Simulation summary

When interstitial oxygen in amorphous Ga₂O₃ (site relaxing to a peroxide at q = 0, d(O–Ga) = 1.88, 2.15 Å on the first O and 1.98, 2.08 Å on the second, EF = E_CBM, μ_O = ½E(O₂)) is calculated with HSE06 (relaxed in HSE06) (remark: a learned potential made the glass; not checked against measurements, and a related check on crystals missed; one site in one model), the E_form, charge state 0 is 0.99 eV, the E_form, charge state -1 is -0.55 eV and the E_form, charge state -2 is -2.57 eV.
We ran HSE06 hybrid DFT on an O vacancy near an interface of the Hf₀.₅Zr₀.₅O₂/SiO₂/Si(001) stack (0.9 Å into the amorphous Hf0.5Zr0.5O2 from interface 3, the second interface of SiO2 with Hf0.5Zr0.5O2, at a site bonded to 1 Si + 2 Zr, Fermi level at the VBM of Si, against O2 molecules) (remark: one site in one model; includes a wider rearrangement of the stack; not converged with the cell's size; a lower structure may be missing; not checked against measurements) and found that its E_form(q = +2) is 4.50 eV.
We ran r²SCAN+rVV10//rev-vdW-DF2 on MeCp adsorbed on Si-terminated ZrSi2(021) (axes c < a < b) (remark: the same calculation in rev-vdW-DF2 missed its lab check) and found that its formation energy referenced to gas-phase CH₄ and H₂ is 6.14 eV.
We ran HISS on interstitial O in a-InGaZnO₄ at a reduced density of 5.53 g/cm³ (site that forms a peroxide in charge state 0, with one O bonded to Zn at 1.96 Å and In at 2.13 Å and the other to In at 2.18, 2.24 and 2.33 Å, EF at the CBM, relative to ½O₂) (remark: a learned potential made the glass; not checked against measurements, and a related check on crystals missed; one site in one model) and found that its E_form, charge state 0 is 0.37 eV.
When interstitial H near the interface of SiO2 on the polar faces of 4H-SiC (1.5 Å into the amorphous SiO2 from interface 2, the C face, (000-1), of 4H-SiC against SiO2, bonded to 2 O at charge +1, bonded to 1 O at charge -1, Fermi level at the VBM of 4H-SiC, against H2 molecules) is calculated with HSE06 hybrid DFT (remark: one site in one model; the H stays a proton, with its electrons on the stack's own atoms; not checked against measurements), the E_form(q = 0) is 1.14 eV.
When atomic O adsorbed on Ru(0001) precovered with 1.3 PhEt per nm² (1.59 nm² cell, PhEt: ethylbenzene) is calculated with rev-vdW-DF2 (remark: this method missed its lab check on clean surfaces), the formation energy referenced to gas-phase H₂O and H₂ is -0.66 eV.
We ran HSE06 hybrid DFT on interstitial H in a non-crystalline In-Ga-Zn mixed oxide (In:Ga:Zn = 1:1:4 by moles of metal) (5-site average, 1 In and 2 Zn neighboring the hydroxyl O, EF = EC, ½H₂ reference) (remark: a learned potential made the glass; not checked against measurements) and found that its E_form, charge state +1 is -0.59 eV.
We ran r²SCAN+rVV10//rev-vdW-DF2 on CH3CCHCCH2 adsorbed on Al-terminated θ-CuAl2(001) (remark: the same calculation in rev-vdW-DF2 missed its lab check) and found that its formation energy referenced to gas-phase CH₄ and H₂ is 5.13 eV.